Computed values

| crystal | symmetry | system | theory | theoretical band gap E_g [eV] |
|---|---|---|---|---|
| BaPdP | I41md | (110) surface, 12.4 Å film | HSE12 | 0.00 |
| hexagonal At2 Pb1 | P63mc, No. 186 | two-dimensional structure, number of layers: 2 | r2SCAN+rVV10 | 2.19 |
| trigonal Al1 Co4 W1(10-10) surface | P-3m1, No. 164 | 4.0 Å thick film | HSE06 | 0.00 |
| Sr2Rh | Fm-3m | - | HSE06 | 0.00 |